Computed values

wurtzite-type AlN containing 4.17 at.% substitutional arsenic on an anion basis, variable-cell relaxation to zero stress, Al48N46As2 supercell, single-domain state by r2SCAN+rVV10 (remark: not checked against measurements) => piezoelectric constant e33 1.42 C/m², piezoelectric constant e31 -0.51 C/m², piezoelectric constant e15 -0.29 C/m², piezoelectric constant e31,f of a clamped film -0.89 C/m²
gaseous Cu(NEtMe) by PBE0-D3(BJ) => dipole moment 2.21 D, HOMO energy -5.17 eV, theoretical HOMO-LUMO gap 3.01 eV, zero-point energy 286.0 kJ/mol, standard entropy at 298 K 350 J/(mol K), harmonic wavenumber of the strongest infrared band 2937 cm-1
amorphous Al2O3 with 7.2 OH/nm², trichloro(cyclopentadienyl)hafnium adsorbed, 1.11 nm² supercell, gas pressure 10 Pa by transition-state theory on rev-vdW-DF2//r2SCAN+rVV10 (remark: not checked against measurements; includes a surface proton's move; one patch of a glass that a learned potential made; the slab has a lower form) => log10 of the equilibrium fractional coverage by the intact molecule, ignoring reactions (250 °C) -1.2
Si2CN4 (Aea2), F at an interstitial site (F_{i}) by DD-RSH-CAM (remark: a lower state may be missing; the guest may have taken a host atom's site; the carriers may be the host's own; a charge may not be stable; this method missed its lab check) => transition level above valence band (+1/0) 0.19 eV, transition level below conduction band (+1/0) 7.28 eV
cyclic CH(SiCl3)CHCHCHCH adsorbed on the Si-terminated TiSi(210) surface (lattice parameters b < c < a) by optB88-vdW//rev-vdW-DF2 (remark: the same calculation in rev-vdW-DF2 missed its lab check) => adsorption energy (negative if bound) -1.13 eV, formation energy (against HCl(g), SiH4(g), CH4(g) and H2(g)) 2.19 eV
reaction CH* → C* + H* on Mo/N-terminated β-Mo2N(001) by harmonic transition-state theory on r2SCAN+rVV10//rev-vdW-DF2 (remark: the same calculation in rev-vdW-DF2 missed its lab check on barriers) => log10 of the forward rate constant in s⁻¹ (200 °C) 8.3, log10 of the forward rate constant in s⁻¹ (300 °C) 9.1, log10 of the forward rate constant in s⁻¹ (400 °C) 9.7, log10 of the backward rate constant in s⁻¹ (300 °C, per site at unit coverages) 6.4
amorphous phase of In-Ga-Zn-O with 4:2:3 cation stoichiometry, In atom (bonded to 6 O; 3.13 Å from the defect) at interstitial H (charge -1; as a hydroxyl; nearest metals Zn at 2.3 Å, Zn at 2.3 Å, Zn at 2.5 Å, In at 2.7 Å and In at 3.1 Å) by LAK on r2SCAN geometries (remark: such values missed their lab check, which had only other elements; a learned potential made the glass; it may ionize in a larger cell; metals trap two of the electrons, and in HSE06 such forms are almost never as stable as charge +1) => quadrupole coupling C_Q of ¹¹⁵In 215 MHz
gaseous Mg(NMe2)(OH), name: (dimethylamido)(hydroxo)magnesium by binary-encounter-Bethe (BEB) theory on Hartree-Fock orbitals with an ωB97M-V threshold (remark: not checked against measurements) => electron-impact ionization rate coefficient (Maxwellian electrons, kT = 2 eV) 6.3e-16 m³/s, electron-impact ionization rate coefficient (Maxwellian electrons, kT = 3 eV) 3.7e-15 m³/s, electron-impact ionization rate coefficient (Maxwellian electrons, kT = 5 eV) 1.9e-14 m³/s, electron-impact ionization rate coefficient (Maxwellian electrons, kT = 10 eV) 9.1e-14 m³/s
B2H6 adsorbate on Si(111) with a complete Si–CH3 termination layer, non-dissociative adsorption, θ = 0.87 nm⁻² by r2SCAN+rVV10 => deformation energy of the surface 0.00 eV, deformation energy of the adsorbate 0.00 eV, interaction energy of the deformed adsorbate and surface -0.19 eV, nonlocal dispersion term of the adsorption energy -0.13 eV
clean TiN(100) surface, reaction [C4H9S]* + Ru(EtCp)(dmpd) → dmpd* + [C4H9S]Ru(EtCp) (Ru(EtCp)(dmpd) = (2,4-dimethylpentadienyl)(ethylcyclopentadienyl)ruthenium) at a full inhibitor layer of butanethiol (bound by BuSH → C4H9S* + ½ H2; 5.6 per nm²), less one molecule per cell,, 1.78 nm² supercell, gas pressure 10 Pa by transition-state theory on rev-vdW-DF2//r2SCAN+rVV10 (remark: not checked against measurements; from a constrained structure, not a true saddle; its electronic state is in doubt; the reference layer relaxed to a lower form; with estimated vibrations) => Arrhenius activation energy of the reaction from the adsorbed state (250 °C) 6.03 eV, log10 of the rate constant of the reaction from the adsorbed state in s⁻¹ (250 °C) -44.5
amorphous In-Ga-Zn oxide (In:Ga:Zn = 3:1:2), defect-free, quenched sample 5 by r2SCAN ΔSCF (remark: such values missed their lab check; a learned potential made the glass) => change in the mean binding-energy difference O 1s less In 3d (relative to crystalline In2O3) 0.12 eV, change in the mean binding-energy difference O 1s less Ga 2p (relative to crystalline β-Ga2O3) -0.32 eV, change in the mean binding-energy difference O 1s less Zn 2p (relative to crystalline ZnO) -0.31 eV
amorphous SiO2 after drying, with 1.4 free OH/nm² and exposed, strained Si centers, surface Si atom (bonded to 4 O; 2.3 Å below the adsorbate-free surface's top heavy atom) beside intact adsorbed TaCl5, adsorption density 0.69 nm⁻² by r2SCAN ΔSCF on r2SCAN+rVV10 geometries (remark: its lab check passed, but had no case like this; one small patch, and a learned potential made the glass; the surface is metastable, as it has a lower form; at best metastable, as a reacted form is lower; a bond of the surface opens) => core-level Si 2p3/2 binding energy (from the vacuum level of the adsorbate-free surface, calibrated to one measured line) 109.52 eV, core-level Si 2p3/2 binding-energy shift (relative to the substrate's own line) 0.71 eV, initial-state part of the Si 2p3/2 shift (relative to the substrate's own line) 0.81 eV, final-state (screening) part of the Si 2p3/2 shift (relative to the substrate's own line) -0.10 eV
LuSi (Cmcm), Lu vacancy defect (Vac_{Lu}) by r2SCAN meta-GGA (remark: not checked against measurements) => migration volume (along a) 5.9 Å³, Vineyard attempt frequency (along a) 8.9 THz, magnitude of the saddle's imaginary frequency (along a) 2.0 THz
unsupported (111) nanosheet comprising 5 cationic layers of orthorhombic Pca21-ZrO2, polarization along c, fluorine substituted for oxygen 2:1 on both surfaces, 2 O replaced per surface per 46 Å² cell by LDA on r2SCAN+rVV10 geometries (remark: not checked against measurements) => energy of the crystal that it was cut from relative to the bulk monoclinic (P21/c) phase 40.1 meV per cation
the gas-phase dissociation IrF2 → IrF + F by r2SCAN-D4//ωB97X-D3(BJ) (remark: not checked against measurements) => bond dissociation energy at 0 K 4.77 eV
amorphous InGaZnO4 (cooled at 270 K/ps), In atom (bonded to 6 O; 3.69 Å from the defect) at an O vacancy holding two H (charge +2; as one H on metal and a hydroxyl; the missing O was bonded to 1 In, 1 Ga and 2 Zn; nearest metals Ga at 1.8 Å, Zn at 2.1 Å, In at 2.3 Å, Zn at 2.5 Å and Zn at 3.3 Å) by HSE06 on r2SCAN geometries (remark: such values missed their lab check, which had only other elements; a learned potential made the glass) => quadrupole coupling C_Q of ¹¹⁵In 180 MHz
hydroxylated monoclinic HfO2(-111) surface (2.3 terminal OH/nm², 2.3 bridging OH/nm²), Hf atom (in HHfI2O; bonded to O and 2 I, and to 3 O of the surface) of the adsorbed product of the step O-HfI3* + H2O → O-HfI2(OH)* + HI (earlier: HfI4 binds at O-H and loses I as HI), adsorption density 0.76 nm⁻² by PBEsol ΔSCF on r2SCAN+rVV10 geometries (remark: its lab check passed, but had no case like this; its calibration, in a metal, may not carry over; the product may have lower forms; less sure for a transition metal in a compound) => core-level Hf 4f7/2 binding energy (from the vacuum level of the adsorbate-free surface, calibrated to one measured line) 21.48 eV
the reaction ZrI2* → ZrI* + I* on Si-terminated ZrSi2(021) (axes c < a < b) by RPBE//rev-vdW-DF2 (remark: this method puts whole depositions too far uphill) => reaction energy (each species adsorbed separately) -0.11 eV
the gas-phase protolysis CoCp2 + CH3OH → Co(CH3O)Cp + CpH by PBE0-D3(BJ)//ωB97X-D3(BJ) (remark: the same calculation in ωB97M-V missed its lab check on activation energies) => activation enthalpy at 298 K (from separated reactants, doublet path) 89.4 kJ/mol
dissociation of adsorbed CHCHCHC into adsorbed CCHCHC and H on Rh(211) by harmonic transition-state theory on optB88-vdW//rev-vdW-DF2 (remark: the same calculation in rev-vdW-DF2 missed its lab check on barriers) => log10 of the forward rate constant in s⁻¹ (200 °C) 5.9, log10 of the forward rate constant in s⁻¹ (300 °C) 7.2, log10 of the forward rate constant in s⁻¹ (400 °C) 8.1, log10 of the backward rate constant in s⁻¹ (300 °C, per site at unit coverages) 6.1
HfZrO4 (P21), interstitial Zn, an ordered alloy by r2SCAN meta-GGA (remark: this charge state isn't settled) => distance from the Zn atom to its nearest neighbour, O (charge -1) 1.99 Å, distance from the Zn atom to its nearest neighbour, O (charge -2) 1.99 Å
SiO2/Si(111) interface, Si atom (bonded to 3 O at 1.60 to 1.64 Å and 1 Si at 2.38 Å; 1.3 Å from the defect's centre; 2.2 Å into the amorphous SiO2 from the interface) at an O vacancy (charge 0; 2.2 Å into the amorphous SiO2 from the interface) in a stack by HSE06 hybrid DFT (remark: one small model of the interface) => intrinsic-atomic-orbital (IAO) charge of Si (ground state) 1.36 e
clean Si-Co-Si trilayer-terminated CoSi2(111), surface Si atom (bonded to 3 Co and 3 Si, and to Br of the adsorbate; 0.1 Å below the adsorbate-free surface's top heavy atom) beside adsorbed atomic Br, adsorption density 0.91 nm⁻² by r2SCAN ΔSCF on r2SCAN+rVV10 geometries (remark: its lab check passed, but had no case like this) => core-level Si 2p3/2 binding energy (from the Fermi level, calibrated to one measured line) 99.40 eV, core-level Si 2p3/2 binding-energy shift (relative to the substrate's own line) 0.01 eV, initial-state part of the Si 2p3/2 shift (relative to the substrate's own line) 0.16 eV, final-state (screening) part of the Si 2p3/2 shift (relative to the substrate's own line) -0.15 eV
MoF6(ads) → MoF5(ads) + F(ads) on Mo(110) at a Si precoverage of 10.7 nm⁻², 1.12 nm² of surface per periodic cell by harmonic transition-state theory on RPBE//rev-vdW-DF2 (remark: the surface itself rearranges; only an estimate, as no saddle converged; may be too fast, as any rise to the separated fragments isn't counted; further bonds break past the saddle) => log10 of the forward rate constant in s⁻¹ (200 °C) 13.0, log10 of the forward rate constant in s⁻¹ (300 °C) 13.1, log10 of the forward rate constant in s⁻¹ (400 °C) 13.1, log10 of the reaction probability per collision from the gas (300 °C) 0.0
Si-site B at the (011) twin boundary in NiSi (MnP structure type), one impurity atom per 0.66 nm² by DFT (PBEsol) (remark: not checked against measurements) => Rice-Wang change in the work of separation per solute atom (negative if embrittling) (solute at its most stable site on either fracture surface) -0.55 eV
gas-phase dissociative ionization e⁻ + WO2(OH)(OtBu) → WO2(OtBu) + OH⁺ + 2 e⁻ by r2SCAN-D4//ωB97X-D3(BJ) (remark: not checked against measurements) => thermochemical threshold energy at 0 K 18.10 eV
H + Ge system (two neutral atoms in free space), spin-polarized (unrestricted), lowest state found by scalar-relativistic ωB97M-V (remark: unlike r2SCAN's) => net number of unpaired spins (0.6 Å apart) 1
two H trapped at one O vacancy in amorphous In–Ga–Zn–O with an In:Ga:Zn cation ratio of 10:1:1 by r2SCAN meta-GGA (remark: a learned potential made the glass; not checked against measurements) => standard deviation over sites of the reaction energy per H of filling the vacancy from H2 gas (charge 0 when empty and 0 when filled, Fermi level at the conduction band minimum) 0.18 eV, standard deviation over sites of the reaction energy per H of filling the vacancy from H2 gas (charge +2 when empty and 0 when filled, Fermi level at the conduction band minimum) 0.38 eV
pristine Cu(111), H2 adsorbed on a full inhibitor layer of pivalic acid (bound by tBuCOOH → C5H9O2* + ½ H2; 3.4 per nm²), 1.48 nm² supercell, gas pressure 10 Pa by transition-state theory on rev-vdW-DF2//r2SCAN+rVV10 (remark: r2SCAN+rVV10 missed its lab check on layers' densities and losses) => log10 of the equilibrium fractional coverage by the intact molecule, ignoring reactions (250 °C) -8.8
O vacancy near the amorphous HfO2/amorphous In3GaZn2O8 interface, at a depth of 3.9 Å in amorphous In3GaZn2O8 from interface 2, 4-fold coordinated by In by r2SCAN meta-GGA (remark: one site in one model; one charge is only metastable; the defect moves or rebonds away from this site; not converged with the cell's size; a lower structure may be missing; the same calculation in HSE06 missed its lab check) => transition level above valence band of amorphous In3GaZn2O8 (+2/+1) 3.72 eV
(0001) surface of ruthenium with every fcc hollow occupied by one hydrogen atom, C atom (in C6H19N2Si, which has no bond to the surface; bonded to 3 H and Si; C-Si 1.87 Å) of reacted SiMe2(NMe2)2 (turned into C6H19N2Si (with H from the slab, with no bond to the surface)), adsorption density 0.99 nm⁻² by r2SCAN ΔSCF on r2SCAN+rVV10 geometries (remark: its lab check passed, but had no case like this; other products may be lower; a charge-transfer final state, so the main line may lie higher) => core-level C 1s binding energy (from the Fermi level, calibrated to one measured line) 286.32 eV
anatase TiO2:Dy (2 Dy replacing Ti, 1 O vacancy, 16-formula-unit cell), lowest-energy configuration found, zero stress, space group P1 by r2SCAN+rVV10 (remark: not checked against measurements; the anatase cell is probably only metastable) => mean bond length of Ti 1.934 Å, shortest bond of Ti 1.814 Å, effective coordination number of Ti 5.6, largest displacement of Ti from its ideal site 0.38 Å, mean bond length of Dy 2.207 Å, shortest bond of Dy 2.104 Å